Simulation summary

an antiparallel bilayer of HfS2 on GaS sliding from AbbA BaC to AbbA CbA stacking, sites lettered from the bottom, anions in capitals, strained to a common lattice by rev-vdW-DF2 (remark: not checked against measurements; sensitive to the choice of valence shells) => interlayer binding energy (in AbbA CbA stacking) 17.69 meV/Å², sliding barrier (out of AbbA CbA stacking) 21.86 meV per unit cell, sliding barrier per area (out of AbbA CbA stacking) 1.939 meV/Å², sliding barrier (out of AbbA BaC stacking) 6.61 meV per unit cell, peak interlayer shear stress (out of AbbA CbA stacking) 411 MPa
amorphous Al2O3 with 7.2 OH per nm², reaction EtOH → OEt* + H* (by O-H scission; EtOH = ethanol), 1.11 nm² cell by r²SCAN+rVV10 (remark: this method missed its lab check on barriers; one patch of a glass that a learned potential made; the slab has a lower form) => activation barrier (from the adsorbed state) 0.57 eV, transition-state energy (relative to the separated reactants) -0.61 eV
Si-terminated TaSi2(10-12) with one Ta atom 1.2 Å below the surface replaced by S, S moves off-site on relaxation by rev-vdW-DF2 (remark: metastable, as the impurity lies lower away from the site) => height of S above the clean surface's top atoms 0.17 Å, displacement of S from the lattice site 1.95 Å, distance from S to the nearest Si 2.25 Å, distance from S to the nearest Ta 2.58 Å, Bader charge of S -0.92 e, largest displacement of a host atom 1.14 Å
BH3* on Cl-precovered Mo(110), 8.9 Cl nm⁻², A = 1.12 nm² by r²SCAN+rVV10//rev-vdW-DF2 (remark: the same calculation in rev-vdW-DF2 missed its lab check on clean surfaces; the layer rearranges into a higher form than its reference, and a lower one may exist) => adsorption energy (negative if bound) -1.46 eV, change in adsorption energy from the clean surface (positive if weaker) 1.72 eV
InGaZnO4 (space group P2/m), Mn on Ga's site, Ga and Zn ordered in rows, charge +1, spin 3/2, about Cs symmetry, nucleus: Zn with 4 O at 1.96 to 2.04 Å, 3.36 Å from the atom with the most spin, mean of 2 alike by r²SCAN on HSE06 geometries => quadrupole coupling eQVzz/h of ⁶⁷Zn 12.8 MHz, net spin on the atom (in its Voronoi cell) 0.002 electrons
surface step Rh(CH2CHCH2)* + H* → Rh* + CH3CHCH2* on a Rh(211) surface by r²SCAN+rVV10//rev-vdW-DF2 (remark: the same calculation in rev-vdW-DF2 missed its lab check; the slab's lower magnetic state isn't used) => activation barrier from the separately adsorbed reactants 0.73 eV
TiAl (titanium aluminide) (space group P4/mmm), free-standing 1.02 nm thick (001) film, indices of the four-atom cell, 5 atomic layers, both faces Al-terminated, 300 K, current along [1-10] by PBEsol on rescaled r²SCAN geometries (remark: not checked against measurements) => ballistic conductance per width 9.94 G₀/nm, ballistic conductance per cross-sectional area 0.763 ×10¹⁵ S/m², ratio to the bulk's ballistic conductance per area 0.860, ratio to the bulk's conductivity (at the same constant relaxation time) 0.710
gas-phase reaction Sn(iPr)Cl3 → SnCl3 + iPr by a collision-limit estimate on ωB97M-V//PBE0-D3(BJ) (remark: not checked against measurements) => log10 of an upper bound on the high-pressure rate constant in s⁻¹ (200 °C) -8.9, log10 of an upper bound on the high-pressure rate constant in s⁻¹ (300 °C) -3.9, log10 of an upper bound on the high-pressure rate constant in s⁻¹ (400 °C) -0.4
m-HfO2(-111), clean surface, reaction Hf* + 2 AlCl3(g) → [2 Al in Hf's place, with 2 Cl adsorbed]* + HfCl4(g) at a top Hf atom (originally bonded to 6 O), cell area 1.31 nm² by rev-vdW-DF2//r²SCAN+rVV10 (remark: not checked against measurements) => reaction energy of the conversion -2.78 eV
bare TiN(100), reaction Ru(dmbd)(CO)3 → Ru(CO)3* + dmbd* (Ru(dmbd)(CO)3 = tricarbonyl(2,3-dimethylbutadiene)ruthenium) at a full inhibitor layer of acetylacetone (enol) (bound by Hacac → C5H7O2* + ½ H2; 3.4 per nm²), less one molecule per cell,, 1.78 nm² cell by rev-vdW-DF2//r²SCAN+rVV10 (remark: not checked against measurements; from a constrained structure, not a true saddle; its electronic state is in doubt) => activation barrier (from the adsorbed state) 3.00 eV
gas-phase negative ion formation via e⁻ + NbH2 → NbH⁻ + H by PBE0-D3(BJ)//ωB97X-D3(BJ) (remark: not checked against measurements; a ground state's spin is unsure) => thermochemical threshold energy at 0 K 2.05 eV
cubic indium oxide, mercury dopant on an indium site (Hg_{In}), charge -1, on the In site with 6 O at 2.13 to 2.23 Å, atom: In with 6 O at 2.12 to 2.21 Å, 3.4 Å from the defect by r2SCAN => Bader charge of In (ground state) 1.94 e, change in the Bader charge of In (from the perfect crystal) 0.00 e
isolated neutral Br–Bi atom pair, sign convention: + for a positive Bi end, state: lowest found by scalar-relativistic r²SCAN => dipole moment (2.4 Å apart) 1.65 D
Ru (ruthenium) (space group P63/mmc), jump of one solute Al atom into a neighboring Ru vacancy, jump vector (1, 1, 0) in fractional coordinates, jump length 2.7 Å by r²SCAN + a wind-force scattering model (remark: this method missed its lab check; its sign is often wrong in transition metals) => electron-wind coefficient K, the wind's effective charge times the resistivity (negative if pushed along the electron flow) (current along the jump) 67 μΩ cm
bare Co(0001), reaction Ru(EtCp)2 → Ru(EtCp)* + EtCp* (Ru(EtCp)2 = bis(ethylcyclopentadienyl)ruthenium) at a full inhibitor layer of acetylacetone (enol) (bound by Hacac → C5H7O2* + ½ H2; 2.7 per nm²), 1.47 nm² cell by optB88-vdW//r²SCAN+rVV10 (remark: not checked against measurements; from a constrained structure, not a true saddle) => transition-state energy (relative to the separated reactants) 4.09 eV, activation barrier (from the adsorbed state) 5.04 eV, shift of the transition-state energy by the inhibitor (inhibited less uninhibited surface, each at its best site) 4.54 eV
the reactant complex of the gas-phase reaction Ti(N(CH3)2)4 + Si(OH)(NH2)3 → Ti(OSi(NH2)3)(N(CH3)2)3 + HN(CH3)2, singlet; second reactant: a molecular model of a silanol on nitride; surface modeled: silicon nitride by PBE0-D3(BJ)//ωB97X-D3(BJ) (remark: not checked against measurements) => enthalpy at 298 K relative to the separated reactants -38.4 kJ/mol
SiO2 (amorphous, dried, strained and exposed Si, free OH: 1.4/nm²), O atom (in C5H7O2; bonded to C, and to Si of the surface; O-C 1.27 Å, O-surface Si 1.92 Å) of reacted acetylacetone (enol) (split into C5H7O2 (on Si) and H (on O)), adsorption density 0.69 nm⁻² by r²SCAN ΔSCF on r²SCAN+rVV10 geometries (remark: not checked against measurements; one small patch, and a learned potential made the glass; the surface is metastable, as it has a lower form; other products may be lower) => core-level O 1s binding-energy shift (relative to O bonded to C in gaseous Hacac) 1.25 eV, initial-state part of the O 1s shift (relative to O bonded to C in gaseous Hacac) 2.13 eV, final-state (screening) part of the O 1s shift (relative to O bonded to C in gaseous Hacac) -0.88 eV
an adatom of C on free-standing monolayer InSe by r²SCAN+rVV10 (remark: the same atoms are lower as another defect; not checked against measurements) => formation energy when neutral (from graphite) 5.71 eV
an adatom of Mo on free-standing monolayer 2H-MoS2 by dielectric-dependent range-separated hybrid r²SCAN (remark: the same atoms are lower as another defect; such values missed their lab check) => transition level above valence band (+1/0) 1.71 eV, transition level below conduction band (+1/0) 1.04 eV, transition level relative to the vacuum level (+1/0) -4.95 eV, transition level above valence band (0/-1) 2.55 eV, transition level below conduction band (0/-1) 0.21 eV, transition level relative to the vacuum level (0/-1) -4.11 eV
H-covered Si(001)-2×1, with one Ge atom just under the site, reaction Si2H6(g) + H* → SiH3* + SiH4(g) (exchange with a surface group; the molecule's Si atom gives one of its own H atoms to the leaving group, and takes the surface's) at a surface Si atom, 2.36 nm² cell by ωB97M-V//r²SCAN+rVV10 with a CCSD(T) cluster correction (remark: not checked against measurements) => activation barrier (from the adsorbed state) 2.02 eV, transition-state energy (relative to the separated reactants) 1.55 eV, reverse barrier (from the adsorbed products) 2.07 eV, overall barrier (largest rise from any state to a later one, desorption included) 2.02 eV
F in place of one N atom 2.4 Å below the N-terminated ε-TaN(10-11) surface by rev-vdW-DF2 (remark: this method missed its lab check on pure metals; magnetic, but relaxed without spin; metastable, as the impurity lies over 1 eV lower away from the site) => substitution energy (F taken from gaseous HF minus ½ H2, N returned to gaseous NH3 minus 3/2 H2) 3.36 eV, segregation energy (from the like site 4.8 Å deep, negative if this site is favored) -0.33 eV
La-for-Hf substitution at a (011)-plane 90° domain wall with head-to-tail polarization in the Pca2_1 phase of HfO2, twin variants related by abc → acb, charge state -1, defect coordinates (0, 0, 0) referred to the paraelectric parent cell, one defect in 74 Å² of wall, wall moves by O displacements within the original cation tetrahedra by LDA on r²SCAN+rVV10 geometries (remark: not checked against measurements) => barrier for the same area of wall without the defect 0.088 eV
gas-phase dissociative ionization e⁻ + GaMe2Ph → GaMePh + CH3⁺ + 2 e⁻ by PBE0-D3(BJ)//ωB97X-D3(BJ) (remark: not checked against measurements) => thermochemical threshold energy at 0 K 13.17 eV
Si3Ge (space group P-4m2) with 12.5% of the Ge atoms replaced by N (1.5×10²¹ cm⁻³), ordered alloy, periodic array of neutral dopants, at the undoped r2SCAN lattice, site symmetry m, no spin-orbit coupling by TASK on r²SCAN geometries (remark: not checked against measurements; another form is close in energy, and other methods may prefer it) => magnetic moment per dopant 1 μB, magnetic moment on N 0.06 μB, magnetic moment on N's neighbors 0.28 μB
gaseous CuH(dmap)⁺, singlet, rearranged, cation of: (1-dimethylamino-2-propoxo)hydridocopper by ωB97X-D3(BJ) => Hirshfeld charge on the Cu atom 0.51 e
the gas-phase reaction AlMe3(py) → AlMe3 + pyridine, py: pyridine by PBE0-D3(BJ) => Al-N distance to the leaving ligand in the reactant 2.057 Å, total Wiberg-Mayer bond order to the leaving ligand 0.41, relaxed force constant of the bond that breaks 107 N/m, Bader charge on the leaving ligand in the reactant 0.01 e, electronic dissociation energy to unrelaxed fragments 140 kJ/mol
diamond cubic silicon (space group Fd-3m), substitutional niobium impurity (Nb_{Si}), net spin moment: 0 μB for charge +1, 1 μB for charge 0 by HISS (remark: one vibration describes it poorly; such values missed their lab check) => Huang Rhys factor (charge +1, from the geometry of charge 0) 11, effective phonon energy (charge +1, along the +1/0 configuration coordinate) 16 meV, Huang Rhys factor (charge 0, from the geometry of charge +1) 35, effective phonon energy (charge 0, along the +1/0 configuration coordinate) 15 meV, emission width at 0 K (electron capture at charge +1) 0.04 eV
the gas-phase dissociative ionization e⁻ + CH2FBr → CH2Br + F⁺ + 2 e⁻ by CCSD(T)//ωB97X-D3(BJ) => thermochemical threshold energy at 0 K 21.97 eV
Au (gold) (space group Fm-3m), As on Au's site at the intrinsic stacking fault on (111), ΔE = E(site) − E(bulk site) by RPBE on rescaled r²SCAN geometries (VASP) (remark: not checked against measurements) => site energy (1.2 Å from the fault's middle, in hexagonal stacking) -0.057 eV, site energy (3.6 Å from the fault's middle, in cubic stacking) -0.030 eV
magnesium- and titanium-codoped wurtzite AlN, with 16.7% and 16.7% of cation sites occupied, respectively, (0001) film, in-plane biaxial strain -2%, a single quasi-random Al32Mg8Ti8N48 configuration by PBEsol (remark: not checked against measurements) => static permittivity perpendicular to c (at fixed strain) 9.73, static permittivity along c (at fixed strain) 11.72
gaseous Ir(hfac), name: (hexafluoroacetylacetonato)iridium by binary-encounter-Bethe (BEB) theory on Hartree-Fock orbitals with an ωB97M-V threshold (remark: not checked against measurements; Hartree-Fock's electronic state may differ from DFT's) => total electron-impact ionization cross section at 50 eV 17.9 Å², total electron-impact ionization cross section at 70 eV 20.5 Å², total electron-impact ionization cross section at 100 eV 21.4 Å², total electron-impact ionization cross section at 200 eV 18.9 Å², total electron-impact ionization cross section at 500 eV 12.1 Å², total electron-impact ionization cross section at 1000 eV 7.66 Å²
amorphous In-Ga-Zn oxide (In:Ga:Zn = 3:1:2), In atom (bonded to 5 O at 2.07 to 2.28 Å), defect-free, quenched sample 4 by HSE06 on r²SCAN geometries (remark: such values missed their lab check, which had only other elements; a learned potential made the glass) => quadrupole coupling C_Q of ¹¹⁵In -312 MHz